Compound	Space group	Method	Result
CaBiO2I	Cmcm	r2SCANh	heat of formation -1.99 eV per atom
MgVO3	No. 2	r2SCAN+U	density ρ 4.09 g/cc; energy above the convex hull of competing phases 21 meV per atom